Calculated properties

formula & space group & method & energy of formation [eV per atom] \\
\hline
orthorhombic Mg5In3 & Cmmm & optB86b-vdW & -0.1 \\